First-principles data

1. clean a-Al2O3 slab, surface O atom (bonded to 2 Al, and to Si of the adsorbate; 0.3 Å below the adsorbate-free surface's top heavy atom; one of 2 alike) beside reacted SiCl4 (split into Cl2Si (on O) and 2 × Cl (on Al)), coverage 0.90 per nm²: r²SCAN+rVV10 (remark: one small patch, and a learned potential made the glass; other products may be lower) O-Al bond distance 1.86 Å, O–Si bond length to the adsorbate 1.64 Å